First-principles data

At the r²SCAN level, Ge2 Mn1 Pd1 in No. 4 shows a magnetic moment of 0.00 μ_B/atom.

According to r²SCAN, Bi1 Cu5 Y2 in No. 25 has a magnetic moment of 0.00 μ_B/atom.